Simulation summary

Li2O2 (P-6m2), holes | r2SCAN + SOC | Seebeck coefficient at 600 K and a carrier concentration of 1e+18 cm⁻³ 780 uV/K | Seebeck coefficient at 600 K and a carrier concentration of 1e+19 cm⁻³ 582 uV/K | Seebeck coefficient at 600 K and a carrier concentration of 1e+20 cm⁻³ 385 uV/K | Seebeck coefficient at 600 K and a carrier concentration of 1e+21 cm⁻³ 197 uV/K
KTmS$_{2}$ (potassium thulium sulfide) (R$\bar{3}$m), positive charge carriers (holes) | r2SCAN + SOC | Seebeck coefficient at 600 K and a carrier concentration of 1e+18 cm⁻³ 631 uV/K | Seebeck coefficient at 600 K and a carrier concentration of 1e+19 cm⁻³ 434 uV/K | Seebeck coefficient at 600 K and a carrier concentration of 1e+20 cm⁻³ 248 uV/K | Seebeck coefficient at 600 K and a carrier concentration of 1e+21 cm⁻³ 98 uV/K
HfZrTiPd4As4 (Pm), holes | r2SCAN + SOC (remark: The undoped crystal's own electrons and holes change the coefficient by 10 μV/K or more up to 10²⁰ per cm³ at 300 K, up to 10²¹ at 600 K and up to 10²¹ at 900 K, and the second set's often at heavier doping and lower temperature too. Those values hang on the overlap, and on giving electrons and holes the same relaxation time. r2SCAN can close a real gap. HSE06 gives these bands no gap) | Seebeck coefficient at 600 K and a carrier concentration of 1e+18 cm⁻³ 15 uV/K | Seebeck coefficient at 600 K and a carrier concentration of 1e+19 cm⁻³ 16 uV/K | Seebeck coefficient at 600 K and a carrier concentration of 1e+20 cm⁻³ 25 uV/K | Seebeck coefficient at 600 K and a carrier concentration of 1e+21 cm⁻³ 53 uV/K
Ba$_{2}$ZnBiSb (barium zinc bismuth antimonide) (Cmc2$_{1}$), positive charge carriers (holes) | r2SCAN + SOC (remark: The undoped crystal's own electrons and holes change the coefficient by 10 μV/K or more up to 10¹⁸ per cm³ at 300 K, up to 10¹⁹ at 600 K and up to 10¹⁹ at 900 K, and the second set's often at heavier doping and lower temperature too. Those values, of which some even have their sign reversed, hang on the gap, and on giving electrons and holes the same relaxation time. r2SCAN usually makes a gap too narrow. HSE06 gives these bands a gap of 0.25 eV) | Seebeck coefficient at 600 K and a carrier concentration of 1e+18 cm⁻³ 20 uV/K | Seebeck coefficient at 600 K and a carrier concentration of 1e+19 cm⁻³ 225 uV/K | Seebeck coefficient at 600 K and a carrier concentration of 1e+20 cm⁻³ 130 uV/K | Seebeck coefficient at 600 K and a carrier concentration of 1e+21 cm⁻³ 33 uV/K
Sr$_{6}$SbP$_{3}$ (P2$_{1}$/m), positive charge carriers (holes) | r2SCAN + SOC (remark: The undoped crystal's own electrons and holes change the coefficient by 10 μV/K or more up to 10¹⁸ per cm³ at 900 K, and the second set's often at heavier doping and lower temperature too. Those values hang on the gap, and on giving electrons and holes the same relaxation time. r2SCAN usually makes a gap too narrow. HSE06 gives these bands a gap of 1.28 eV) | Seebeck coefficient at 600 K and a carrier concentration of 1e+18 cm⁻³ 625 uV/K | Seebeck coefficient at 600 K and a carrier concentration of 1e+19 cm⁻³ 427 uV/K | Seebeck coefficient at 600 K and a carrier concentration of 1e+20 cm⁻³ 228 uV/K | Seebeck coefficient at 600 K and a carrier concentration of 1e+21 cm⁻³ 15 uV/K
HoNbO4 (C2/c), holes | r2SCAN + SOC | Seebeck coefficient at 600 K and a carrier concentration of 1e+18 cm⁻³ 743 uV/K | Seebeck coefficient at 600 K and a carrier concentration of 1e+19 cm⁻³ 545 uV/K | Seebeck coefficient at 600 K and a carrier concentration of 1e+20 cm⁻³ 350 uV/K | Seebeck coefficient at 600 K and a carrier concentration of 1e+21 cm⁻³ 174 uV/K
Al$_{4}$GeO$_{8}$ (C2/m), CB electrons | r2SCAN + SOC | Seebeck coefficient at 600 K and a carrier concentration of 1e+18 cm⁻³ -477 uV/K | Seebeck coefficient at 600 K and a carrier concentration of 1e+19 cm⁻³ -282 uV/K | Seebeck coefficient at 600 K and a carrier concentration of 1e+20 cm⁻³ -113 uV/K
YAgCr$_{2}$O$_{8}$ (yttrium silver chromium oxide) (I$\bar{4}$), positive charge carriers (holes) | HSE06 + SOC (remark: The holes are so heavy that they may hop rather than move in bands, which the calculation assumes) | Seebeck coefficient at 600 K and a carrier concentration of 1e+18 cm⁻³ 806 uV/K | Seebeck coefficient at 600 K and a carrier concentration of 1e+19 cm⁻³ 608 uV/K | Seebeck coefficient at 600 K and a carrier concentration of 1e+20 cm⁻³ 409 uV/K | Seebeck coefficient at 600 K and a carrier concentration of 1e+21 cm⁻³ 212 uV/K
Ca$_{2}$ZnF$_{6}$ (calcium zinc fluoride) (P2$_{1}$/c), CB electrons | HSE06 + SOC | Seebeck coefficient at 600 K and a carrier concentration of 1e+18 cm⁻³ -511 uV/K | Seebeck coefficient at 600 K and a carrier concentration of 1e+19 cm⁻³ -315 uV/K | Seebeck coefficient at 600 K and a carrier concentration of 1e+20 cm⁻³ -136 uV/K
vacancy-ordered double perovskite Rb$_{2}$TeBr$_{6}$ (Fm$\bar{3}$m), CB electrons | HSE06 + SOC | Seebeck coefficient at 600 K and a carrier concentration of 1e+18 cm⁻³ -587 uV/K | Seebeck coefficient at 600 K and a carrier concentration of 1e+19 cm⁻³ -390 uV/K | Seebeck coefficient at 600 K and a carrier concentration of 1e+20 cm⁻³ -201 uV/K | Seebeck coefficient at 600 K and a carrier concentration of 1e+21 cm⁻³ -58 uV/K
Mg$_{2}$Ir$_{5}$B$_{2}$As (P4/mbm), CB electrons | r2SCAN + SOC (remark: The undoped crystal's own electrons and holes change the coefficient by 10 μV/K or more up to 10²¹ per cm³ at 300 K, up to 10²¹ at 600 K and up to 10²¹ at 900 K, and the second set's often at heavier doping and lower temperature too. Those values hang on the overlap, and on giving electrons and holes the same relaxation time. r2SCAN can close a real gap) | Seebeck coefficient at 600 K and a carrier concentration of 1e+18 cm⁻³ -5 uV/K | Seebeck coefficient at 600 K and a carrier concentration of 1e+19 cm⁻³ -5 uV/K | Seebeck coefficient at 600 K and a carrier concentration of 1e+20 cm⁻³ -5 uV/K | Seebeck coefficient at 600 K and a carrier concentration of 1e+21 cm⁻³ -4 uV/K
TbOCl (P4/nmm), electrons | r2SCAN + SOC | Seebeck coefficient at 600 K and a carrier concentration of 1e+18 cm⁻³ -512 uV/K | Seebeck coefficient at 600 K and a carrier concentration of 1e+19 cm⁻³ -318 uV/K | Seebeck coefficient at 600 K and a carrier concentration of 1e+20 cm⁻³ -156 uV/K | Seebeck coefficient at 600 K and a carrier concentration of 1e+21 cm⁻³ -132 uV/K